Computed values

compound; symmetry; case; functional; D(E) averaged from about 0.4 eV below to about 0.4 eV above E_F [states/eV per atom]
Ti2CSb; R-3m, #166; B-for-C substitution, 1 in 7; r2SCAN+SOC; 0.771
InPd2F8; C2/m, #12; -; HISS; 0.121
D019 Ti3Sn; P63/mmc; Pb substituting for Sn, 25% Pb; AM05; 1.226
Al3WHf2; R-3m, #166; -; r2SCAN+D3(BJ); 0.549